Simulation summary

[r2SCAN molecular dynamics] F/Si(100)-(2×1) (two F per dimer, one on each atom), one impact of a neutral 75 eV Ar atom, incident along the surface normal, on a trajectory passing 1.31 Å from the Si atom 2.5 Å below the top and 0.63 Å from the Si atom 3.9 Å below the top, substrate at 0 K, depth measured down from the topmost host atom, negative above it (remark: one trajectory, not a mean): potential energy change at 0.7 fs = -0.02 eV, potential energy change at 4.1 fs = 0.07 eV, potential energy change at 7.5 fs = 0.49 eV, potential energy change at 11 fs = 1.34 eV, potential energy change at 14.4 fs = 1.66 eV, potential energy change at 17.9 fs = 1.35 eV
[HSE06-D3(BJ)//r2SCAN+rVV10] bare GaN(000-1)-2×2 surface with Ga adatoms, reaction B(C2H5)3(g) → B(C2H5)2* + C2H5* (dissociative adsorption; B(C2H5)2 goes to the N rest atom and C2H5 to the Ga adatom) at an adatom and the nearest rest atom (bare Ga and bare N), 1.05 nm² surface cell (remark: not checked against measurements): E_ads before reaction (negative = bound) = -1.29 eV, energy of the product relative to the separated reactants = -3.48 eV
[HSE06] wurtzite aluminum nitride, Ca(Al)-C(N) complex, charge -1, spin 1/2, about C3v symmetry, nucleus: Al with 4 N at 1.90 to 1.93 Å, 2.67 Å from the atom with the most spin: quadrupole coupling constant C_Q(²⁷Al) = 4.13 MHz, electric field gradient asymmetry parameter = 0.00, site spin magnetisation (Voronoi-cell integration) = 0.012 electrons, N_s↑ − N_s↓ in the atom's PAW sphere = -0.001 electrons, p-orbital spin population in the atom's PAW sphere = -0.002 electrons, N_d↑ − N_d↓ in the atom's PAW sphere = 0.003 electrons
[G0W0@ωB97X-D3(BJ)//ωB97X-D3(BJ)] gaseous SnMe3(CF3), name: trimethyl(trifluoromethyl)tin (remark: not checked against measurements): ionisation energy of occupied level 14, counted from the highest, degenerate levels grouped = 22.6 eV, ionisation energy of occupied level 15, counted from the highest, degenerate levels grouped = 22.9 eV, ionisation energy of occupied level 16, counted from the highest, degenerate levels grouped = 37.4 eV, ionisation energy of occupied level 17, counted from the highest, degenerate levels grouped = 39.7 eV
[HSE06 on r2SCAN+rVV10 geometries] B1-phase ZnS with Cd occupying 50% of cation sites, unstressed, disorder represented by a single Zn24Cd24S48 quasirandom cell (remark: the same calculation in r2SCAN+rVV10 missed its lab check): energy referenced to the wurtzite polymorph = 415.4 meV per formula unit
[RPBE//rev-vdW-DF2] CH2C(CH)CH2 adsorbed on Al-terminated NiAl(100) (remark: the same calculation in rev-vdW-DF2 missed its lab check): formation energy relative to CH4(g) and H2(g) = 3.39 eV
[rev-vdW-DF2] the reaction HCOOH* → COOH* + H* on Mo(321) precovered with 10.8 F per nm², 1.11 nm² cell (remark: this method missed its lab check on clean surfaces' barriers; the layer rearranges into a higher form than its reference, and a lower one may exist): reverse activation barrier from the separately adsorbed products = 0.70 eV
[rev-vdW-DF2] α-cristobalite SiO2(101) with a single-silanol density of 4.9 nm⁻², band of the O-H stretch of OH bonded to Hf and Si (one mode per cell) at the reacting site before the step Hf-O-H* + Ti(OMe)4 → Hf-O-Ti(OMe)3* + MeOH (earlier: HfCl4 binds at O-H and loses Cl as HCl, then H2O replaces the grafted group's Cl with OH, releasing HCl (three times)), cell area 1.6 nm² (remark: such values missed their lab check in r2SCAN+rVV10): vibrational frequency in the harmonic approximation = 3574 cm^-1
[DD-PBE0 on HSE06 geometries] bixbyite indium oxide in No. 206, Va(In)-Hf(In) complex, charge -1, spin 1/2, on the In site with 6 O at a mean 2.18 Å and the In site with 6 O at a mean 2.19 Å, about C1 symmetry, nucleus: In with 6 O at 2.14 to 2.20 Å, 4.5 Å from the atom with the most spin (remark: this charge is never the stable one; the isotropic part lacks core polarization): isotropic part of the ¹¹⁵In hyperfine interaction = -21.8 MHz, anisotropic ¹¹⁵In hyperfine interaction constant b (A∥ = a + 2b) = 1.16 MHz
[DD-PBE0 on HSE06 geometries] alpha-alumina, Zr(Al)-Hf(Al) complex, charge +1, spin 1/2, about C3 symmetry, nucleus: Zr with 6 O at 2.02 to 2.18 Å, part of the defect and with the most spin (remark: hardly checked against measurements for such a metal; the orbital term is left out, and may be large; the isotropic part lacks core polarization): anisotropic component (A∥ − A_iso)/2 of the ⁹¹Zr hyperfine tensor = -10.6 MHz
[LC-ωPBE-D3(BJ)/SMD//B3LYP-D4] Ge-Si bond breaking by H2O, with assistance from NH3, in the water-solvated GeH2(OH)-SiH3 cluster model of SiGe, extra explicit waters: 3, etchant: 1 M, mechanism: associative, path: alternative to the lowest found (remark: this method missed its lab check; ωB97M-V's barriers for Ge and SiGe are far above those from measured etch rates): free energy of activation ΔG_act (25 °C, max. rise from reactants or any prior minimum) = 136.6 kJ/mol
[HSE06 ΔSCF on r2SCAN geometries] amorphous Ga2O3, O atom (of a hydroxyl; neighbours Ga at 1.91 Å (which has 5 O), Ga at 1.98 Å (6 O); H at 0.968 Å; 0.97 Å from the defect) at interstitial H (charge -1; as a hydroxyl; nearest metals Ga at 2.4 Å, Ga at 2.6 Å, Ga at 2.8 Å, Ga at 2.8 Å and Ga at 2.9 Å) (remark: a learned potential made the glass; metals trap two of the electrons; without the cell's charged background, about 0.2 eV higher per unit of positive charge): E_B(O 1s) − ⟨E_B(O 1s, defect-free film)⟩ = 1.25 eV
[HSE06 on r2SCAN geometries] a-In-Ga-O (cation ratio In:Ga = 1:5), O atom (bonded to 1 In and 2 Ga; 3.22 Å from the defect) at interstitial H (charge -1; as H on metal; nearest metals Ga at 1.6 Å, Ga at 2.3 Å, Ga at 2.4 Å, Ga at 2.8 Å and Ga at 3.0 Å) (remark: such values missed their lab check; a learned potential made the glass; usually not the lowest form at this charge): C_Q(¹⁷O) = 5.87 MHz
[r2SCAN] a-InGaZnO (In:Ga:Zn = 2:3:1), O atom (bonded to 2 In and 2 Zn at 1.90 to 2.23 Å), non-defective cell, melt-quench realization 6 (remark: such values missed their lab check; a learned potential made the glass): C_Q(¹⁷O) = -1.75 MHz, quadrupolar asymmetry parameter η_Q = 0.50
[r2SCAN] amorphous TeO2 with one added Rh atom, q = +1 e, averaged over the simulation cells (remark: a learned potential made the glass): Bader net charge q_B of Rh at the top of the migration barrier = 0.54 e, total spin moment at the transition state (TS) of the hop = 0.0 Bohr magnetons, nearest-neighbour distance of Rh at the migration saddle point = 2.02 Å, deformation energy of the glass at the diffusion transition state = 2.37 eV
[ωB97M-V/SMD//B3LYP-D4] reaction of HF(aq) with the low-k SiOCH model cluster Si(CH3)(OH)2-CH3 that cleaves the Si–C bond, 1 M etchant, +3 explicit H2O, dissociative route (remark: this method missed its lab check): free energy of activation ΔG_act (25 °C, max. rise from reactants or any prior minimum) = 166.2 kJ/mol, common logarithm of the transition-state theory (TST) rate per bond per second in 1 molar etchant at 25 °C = -16.3, log_10 of the second-order transition-state theory rate constant per bond in M⁻¹ s⁻¹ (25 °C, dilute limit) = -16.3
[r2SCAN] a-In-Zn-O (cation ratio In:Zn = 1:5), H atom (neighbours Zn at 1.76 Å (which has 3 O), Zn at 1.78 Å (3 O), Zn at 1.97 Å (3 O); nearest O at 2.75 and 2.84 Å) at an O vacancy holding one H (charge +1; as H on metal; the missing O was bonded to 4 Zn; nearest metals Zn at 1.9 Å, Zn at 2.0 Å, Zn at 2.0 Å, Zn at 2.6 Å and In at 3.0 Å) (remark: such values missed their lab check, which had only other elements; a learned potential made the glass): ²H quadrupolar coupling constant (C_Q) = 0.036 MHz, quadrupolar asymmetry parameter η_Q = 0.54
[optB88-vdW//rev-vdW-DF2] reaction Al(N(CH3)2)(EtCp)* → Al(N(CH3)2)* + (EtCp)* on Al-terminated Ni2Al3(10-11) (remark: the same calculation in rev-vdW-DF2 missed its lab check): activation energy (E_a) relative to the adsorbed reactant state = 0.47 eV
[transition-state theory on r2SCAN+rVV10] a-SrTiO3, reaction Ti-O + H2 → Ti-H + H-O of one molecule with one Ti-O bond, at one 1.84 Å bond picked for a low product, with the attacked Ti bonded to 5 O, and the leaving O to 1 Ti and 4 Sr at angles of 89°, 95°, 105° and 159° to the bond (remark: not checked against measurements; a learned potential made the glass; other bonds change too; the search is unsure in glasses with a metal; reducing the cations instead may be far more favourable; the attacked bond doesn't fully break; no tunnelling or back reaction): log10 per-bond rate (s⁻¹, equilibrated with 1 bar of gas, 400 °C) = -3.1, log10 per-bond rate (s⁻¹, equilibrated with 1 bar of gas, 900 °C) = 1.0
[LDA] antipolar orthorhombic (Pbca) HfO2 with Si on 6.25% of the cation sites and Ti on 6.25% of the cation sites, stress-free, one quasi-random Hf28Si2Ti2O64 cell (remark: not checked against measurements; the polar phase is strongly distorted): energy relative to the polar o-phase (Pca2_1) = 11.6 meV per formula unit
[PBEsol ΔSCF on r2SCAN+rVV10 geometries] MgO with a hydroxylated (111) face carrying bridging OH at an areal density of 13.1 nm⁻², B atom (bonded to 3 Cl, and to O of the surface) of intact adsorbed BCl3, areal coverage of 1.09 per square nanometer (remark: its lab check passed, but had no case like this; a bond of the surface opens): B 1s BE (vs. E_vac of the adsorbate-free surface, one-point calibration to experiment) = 195.43 eV
[PBEsol] Ta2N in P-3m1, randomly placed Cu atoms on Ta sites, 12.1 per 100 lattice sites, or 18% of the Ta sites: typical spacing from one copper atom to the closest other copper atom = 2.61 Å, typical interatomic distance from copper to the closest nitrogen atom = 2.32 Å, typical interatomic distance from copper to the closest tantalum atom = 2.64 Å, typical spacing from one nitrogen atom to the closest other nitrogen atom = 2.97 Å, typical interatomic distance from nitrogen to the closest tantalum atom = 2.10 Å, typical spacing from one tantalum atom to the closest other tantalum atom = 2.93 Å
[r2SCAN] cubic zirconium nitride in No. 225, under [221] uniaxial tensile stress: transverse strain ε_[1-10] under an applied tensile strain of 15% = -3.7 %, transverse strain ε_[1-10] under an applied tensile strain of 17.5% = -4.0 %, transverse strain ε_[1-10] under an applied tensile strain of 20% = -4.3 %, transverse strain ε_[1-10] under an applied tensile strain of 22.5% = -4.6 %, transverse strain ε_[1-10] under an applied tensile strain of 25% = -4.7 %, transverse strain ε_[1-10] under an applied tensile strain of 27.5% = -4.6 %
[RPBE] single chlorine atom on the (0001) face of zirconium (remark: the same calculation in r2SCAN+rVV10 missed its lab check on barriers; the program warned about an electronic state; the slab's magnetism may be an artefact): E_d (hopping, easiest direction) = 0.160 eV
[r2SCAN] a-InGaZnO (In:Ga:Zn = 1:1:4), Zn atom (bonded to 4 O; 3.51 Å from the defect) at interstitial H (charge -1; as a hydroxyl; nearest metals Zn at 2.5 Å, In at 2.6 Å, Zn at 2.9 Å, In at 2.9 Å and Zn at 3.4 Å) (remark: such values missed their lab check; a learned potential made the glass; metals trap two of the electrons, and in HSE06 such forms are almost never as stable as charge +1; includes a lasting rearrangement of the glass): ⁶⁷Zn NMR quadrupolar coupling parameter C_Q = 45.8 MHz, quadrupolar asymmetry parameter η_Q = 0.31
[r2SCAN+rVV10] a-La2Si2O7, reaction Si-O + NH3 → Si-NH2 + H-O of one molecule with one Si-O bond, site: 1.61 Å Si–O bond (typical), attacked Si CN 4 (O), leaving O with 1 Si and 2 La neighbours at 95° and 139° to the bond, molecule present, not yet reacted (remark: a learned potential made the glass; other bonds change too): Si–O distance (attacked atom to leaving atom) = 1.61 Å, Si–N distance (attacked atom to the molecule's N) = 3.04 Å, distance between the N of the molecule and the transferred H = 1.02 Å, O(leaving)–H(transferred) distance = 2.83 Å
[HSE06] monoclinic hafnium oxide in No. 14, F(i)-Ti(Hf) complex, charge -2, spin 1/2, about C1 symmetry, nucleus: O with 1 Ti at 1.99 Å and 2 Hf at 2.01 to 2.02 Å, 1.99 Å from the atom with the most spin: ¹⁷O A_iso = 4.83 MHz, anisotropic ¹⁷O hyperfine coupling constant b (A∥ = a + 2b) = -2.14 MHz, ¹⁷O quadrupolar coupling constant C_Q = 1.80 MHz, electric field gradient asymmetry parameter = 0.56, site spin magnetisation (Voronoi-cell integration) = 0.016 electrons, N_s↑ − N_s↓ in the atom's PAW sphere = -0.001 electrons
[r2SCAN+rVV10] a-SiC:H (42 at.% H, Si40C44H60), reaction Si-H + H2S → Si-SH + H2 of one molecule with one Si-H bond, typical Si–H bond of 1.48 Å, attacked Si: 1 H, 1 C, 2 Si, leaving H: 1 Si (remark: barely checked against measurements; the glass is a bond-switching model; probably about 0.2 eV too low, to judge by coupled cluster on molecules): transition state energy E_TS (referenced to the free gas and pristine glass) = 2.49 eV, reaction barrier measured from the molecule's most stable state beside the bond = 2.41 eV
[HSE06 on r2SCAN+rVV10 geometries] tetragonal (P42/nmc) HfO2 with Y on 6.25% of the cation sites and Mo on 3.12% of the cation sites, stress-free, one quasi-random Hf29Y2MoO64 cell (remark: not checked against measurements): calculated band gap (counting any defect levels) = 3.66 eV
[r2SCAN+rVV10//rev-vdW-DF2] reaction Ir(CH2CHCH2)(CO)3(g) + 1/4 O2(g) → Ir(s) + CH2CCH2(g) + 3 CO(g) + 1/2 H2O(g) (remark: this method missed its lab check, putting depositions too far uphill): reaction energy (electronic) = 2.28 eV, thermodynamic driving force as ΔG of reaction at 200 °C, each gas at 1 bar = -0.20 eV, thermodynamic driving force as ΔG of reaction at 300 °C, each gas at 1 bar = -0.67 eV, thermodynamic driving force as ΔG of reaction at 400 °C, each gas at 1 bar = -1.13 eV
[HSE06] an O vacancy with added NH near the interface of amorphous SiO2 on amorphous InGaZnO4, 2.2 Å into the amorphous InGaZnO4 from interface 1 (remark: one site in one model): net spin polarization N↑ − N↓ in charge state +1 = 1 Bohr magnetons, largest local magnetic moment by Hirshfeld analysis, on N, charge state +1 = 0.77 Bohr magnetons
[HSE06 ΔSCF on r2SCAN geometries] a-Ga-Zn-O (cation ratio Ga:Zn = 2:1), Ga atom (with a share of the trapped electrons; neighbours O at 1.79, 1.97 and 1.99 Å; nearest metal Ga at 2.44 Å; 1.23 Å from the defect) at an O vacancy (charge 0; the missing O was bonded to 2 Ga and 1 Zn; nearest metals Ga at 1.2 Å, Ga at 1.5 Å, Zn at 2.7 Å, Ga at 3.5 Å and Zn at 3.6 Å) (remark: not checked against measurements; a learned potential made the glass; includes a lasting rearrangement of the glass): E_B(Ga 2p) − ⟨E_B(Ga 2p, defect-free film)⟩ = -0.32 eV